Calculated properties

1. conversion of adsorbed CH₂CHCH and adsorbed oxygen into adsorbed CHCHCH and adsorbed OH on Rh(211): rev-vdW-DF2 (remark: not checked against measurements) surface reaction energy ΔE, each adsorbate in its own cell -0.39 eV
2. CH₃CHCH₃(ads) → CH₃CCH₃(ads) + H(ads) on TiN(100) with mixed N/Ti termination: RPBE//rev-vdW-DF2 (remark: not checked against measurements) surface reaction energy ΔE, each adsorbate in its own cell 1.70 eV